Calculations on NbCr(110) surface in Pm-3m (6.5 Å slab) with rVV10 yield a density of states N(E) averaged over approximately E_F ± 0.2 eV of 1.329 states/eV per atom, a spin polarisation in the vicinity of the Fermi level of -5.92 % and a largest atomic spin magnetic moment of 1.522 μB.

With r2SCAN+SOC, we obtain for Y_{Hf} (6-fold site) in Hf3Co4Ge2Si2 in C2/m (1 in every 9 substituted) a density of states N(E) averaged over approximately E_F ± 0.4 eV of 0.604 states/eV per atom.

With DFT (PBEsol), we obtain for a neutral In-on-Al antisite in InGa2AlP4 in P1 (48-atom cell) a computed widest gap in the density of states around E_F of 1.122 eV and a computed HOMO-LUMO gap of 1.122 eV.

With DFT-LDA, we obtain for neutral V_{As} (site 2 of 2) in In4NAs3 in Amm2 (32-site supercell, all Δμ = 0 relative to the elemental phases) (remark: doubtful: it includes the strain energy of another functional's geometry) a formation energy of 1.3 eV.

With HSE06 hybrid DFT, we obtain for Au_{Cu} in T′-lanthanum cuprate (1 in every 5 substituted) a density of states N(E) averaged over approximately E_F ± 0.4 eV of 0.085 states/eV per atom.

Calculations on a neutral Ta-on-Al antisite in TaFe2Al in P4/mmm (32-atom cell) with r2SCAN meta-GGA (remark: doubtful: the moment doesn't fit the electron count, so bands are partly filled on this k-mesh) yield a computed HOMO-LUMO gap of 0.000 eV.

With r2SCAN meta-GGA, we obtain for Sn_{Mo} in MoAl5 in C2/c (1 in every 6 substituted) a density of states N(E) averaged over approximately E_F ± 0.4 eV of 0.343 states/eV per atom.

With BEEF-vdW, we obtain for Co4Fe4Pd3PtNi4 in C2/m (remark: doubtful: it includes the strain energy of another functional's geometry) a ΔE_mix vs. P2/m CoFePdNi and P2/m CoFePtNi of -0.300 meV/atom.

With AM05, we obtain for Cu_{Ni} in YNiSi in I41md (1 in every 10 substituted) a density of states N(E) averaged over approximately E_F ± 0.4 eV of 0.710 states/eV per atom.

Calculations on the (10-10) surface of MoIr3 in P63/mmc (4.7 Å film) with r2SCAN meta-GGA yield an average nearest-neighbor distance of 2.643 angstrom, a film thickness t from the outermost nuclear positions of 2.948 angstrom and a shortest interatomic distance d_min of 2.635 angstrom.

With vdW-DF3-opt2, we obtain for Sc2HfIr2(11-20) surface in P-3m1 (6.7 Å slab) an electron work function of 4.1 eV.

Calculations on AuCu3Sn2Bi2 in P3m1 with DFT (PBEsol) yield a density of states N(E) averaged over approximately E_F ± 0.4 eV of 0.404 states/eV per atom.